Q: What does HSE06 give for a vacancy on the Ta sublattice in PdTa2S6 (C2/m) (remark: further charges may be stable)?
A: The trap level E_t − E_v (1-/1+) is 0.15 eV and the trap depth E_c − E_t (1-/1+) is 0.15 eV.

Task: estimate the r2SCAN result for GeSi2O6 (C2/c) (at 600 K).
Answer: percent 4-phonon contribution to τ⁻¹ of heat-carrying phonons 11 and percentage contribution of tunneling to thermal conductivity 20

Q: What does r2SCAN+rVV10 give for FeBaC (P4/nmm)?
A: The ρλ product along the least favorable axis is 106 ×10⁻¹⁶ Ω m².

Q: What does r2SCAN with HSE06 band edges give for a substitutional S impurity at the O site in strontianite (strontium carbonate) (Wyck. 4c, x/a = 0.1, y/b = 0.25, z/c = 0.59) (remark: further charges may be stable)?
A: The ZPL position for electron capture by a center of charge +1 is 5.08 eV, the Franck–Condon relaxation energy on electron trapping by the +1 charge state is 1.04 eV, the mean phonon energy ħω for electron capture at q = +1 is 75 meV, the HR factor S, lower limit (e⁻ capture, charge state +1) is 13.9, the classical barrier for nonradiative electron capture in the +1 charge state is 3.92 eV and the luminescence peak if a centre of charge +1 captures an electron radiatively is 4.04 eV.

Task: estimate the r2SCAN+rVV10 with HSE06 band edges result for SiO2(001) (P41212) grown on post-perovskite CaPtO3(110).
Answer: E_v(SiO2) - E_v(CaPtO3) -2.83 eV and E_c(SiO2) - E_c(CaPtO3) 1.63 eV

Q: What does r2SCAN+rVV10 with HSE06 band edges give for C2/m BiSe2(100) on R-3m Ba3Nb2O8(01-12)?
A: The E_v(BiSe2) - E_v(Ba3Nb2O8) is 2.18 eV and the E_c(BiSe2) - E_c(Ba3Nb2O8) is -3.31 eV.

Q: What does r2SCAN give for a neutral vacancy on the Pm sublattice in PdTh2Pm (Cmcm) (under promethium-rich conditions) (remark: ends as Th on Pm's site beside a vacancy of Th)?
A: The defect formation enthalpy ΔH_f is 2.32 eV.

Task: estimate the HSE06 + SOC result for free carriers (electrons) in double perovskite TaLa2LiO6.
Answer: thermopower S with 1e+18 carriers/cm³ at 300 K -574 μV/K, thermopower S with 1e+19 carriers/cm³ at 300 K -379 μV/K, thermopower S with 1e+20 carriers/cm³ at 300 K -203 μV/K and thermopower S with 1e+21 carriers/cm³ at 300 K -73 μV/K

Q: What does HSE06 + SOC give for holes in Li2SrSiO4 (P3121) (remark: The holes are so heavy that they may hop rather than move in bands, which the calculation assumes)?
A: The thermopower S with 1e+18 carriers/cm³ at 900 K is 882 μV/K, the thermopower S with 1e+19 carriers/cm³ at 900 K is 683 μV/K, the thermopower S with 1e+20 carriers/cm³ at 900 K is 485 μV/K and the thermopower S with 1e+21 carriers/cm³ at 900 K is 289 μV/K.

Q: What does r2SCAN + SOC give for Nb2FeS4 (P-3m1)?
A: The orbital contribution to the Fe magnetic moment with spins oriented along the c axis is 0.080 μ_B and the m_L(Fe) with spins along the a direction is 0.062 μ_B.

Q: What does r2SCAN give for Au2Y5Si2 (Cmce)?
A: The V_zz at the Au nucleus is -19.8 ×10²¹ V/m², the electric field gradient asymmetry η at the gold nucleus is 0.49, the Au quadrupolar coupling constant C_Q (absolute value) is 262 MHz and the highest zero-field quadrupole resonance frequency of the Au nuclei is 136 MHz.

Task: estimate the HSE06 + SOC result for beta-K2Te2 (P63/mmc).
Answer: intrinsic thermopower at 900 K -264 μV/K

Task: estimate the DD-RSH-CAM result for a substitutional Te impurity at the Sb site in YSbS3 (P21/m) (remark: further charges may be stable).
Answer: trap level E_t − E_v (1-/1+) 0.78 eV and trap depth E_c − E_t (1-/1+) 0.68 eV

Task: estimate the r2SCAN result for InAu2Y (P63/mmc).
Answer: V_zz at the Au nucleus -5.70 ×10²¹ V/m², electric field gradient asymmetry η at the gold nucleus 0.00, Au quadrupolar coupling constant C_Q (absolute value) 75.4 MHz and highest zero-field quadrupole resonance frequency of the Au nuclei 37.7 MHz

Q: What does r2SCAN give for an interstitial Ni atom in a-In40O60 (at.%) (averaged over sites) (remark: the same calculation in HSE06 failed its lab check; a learned potential made the glass)?
A: The trap level E_t − E_v (2+/4+) is 0.08 eV.

Task: estimate the HSE06 result for K3ThF8 (Pm-3m).
Answer: largest absolute integrated magnetization in any F atomic sphere 0.13 μ_B

Q: What does r2SCAN + SOC give for VNbO4 (P21/c)?
A: The MAE/V is 0.11 MJ/m³ and the magnetic anisotropy energy (MAE) is 0.047 meV per magnetic atom.

Q: What does r2SCAN with HSE06 band edges give for an O self-interstitial in Bi2SrO6 (P-31m) (in equilibrium with the competing phases the host would decompose into)?
A: The charge-state +3 formation energy (E_F at the VB maximum) is -2.47 eV, the charge-state +2 formation energy (E_F at the VB maximum) is -1.56 eV and the charge-state +1 formation energy (E_F at the VB maximum) is -0.60 eV.

Q: What does HSE06 + SOC give for holes in Ba3Te2O9 (P63/mmc)?
A: The maximum S²σ/τ at 300 K is 13 ×10¹⁰ W/(m K² s), the maximum S²σ/τ at 600 K is 18 ×10¹⁰ W/(m K² s) and the maximum S²σ/τ at 900 K is 21 ×10¹⁰ W/(m K² s).

Q: What does HSE06 give for the H–Al complex (H_i–Al_Ge) in alpha-quartz germanium oxide?
A: The trap level E_t − E_v (0/1+) is 0.62 eV and the trap depth E_c − E_t (0/1+) is 4.93 eV.

Task: estimate the r2SCAN with HSE06 band edges result for an interstitial H atom in barium indate (Ima2).
Answer: trap depth E_c − E_t (1-/1+) 0.15 eV

Q: What does HSE06 + SOC give for Zn5TeSe4 (I-4m2)?
A: The intrinsic σ/τ at 900 K is 4e-05 ×10¹⁸ per Ω m s.

Q: What does r2SCAN + SOC give for free carriers (electrons) in rubidium calcium bromide (Pnma)?
A: The maximum S²σ/τ at 600 K is 32 ×10¹⁰ W/(m K² s) and the maximum S²σ/τ at 900 K is 41 ×10¹⁰ W/(m K² s).

Task: estimate the r2SCAN result for Ga4IrRh2 (Cmmm).
Answer: V_zz at the Rh nucleus 0.43 ×10²¹ V/m², V_zz at the Ir nucleus 12.6 ×10²¹ V/m², electric field gradient asymmetry η at the iridium nucleus 0.02, Ir quadrupolar coupling constant C_Q (absolute value) 249 MHz and highest zero-field quadrupole resonance frequency of the Ir nuclei 124 MHz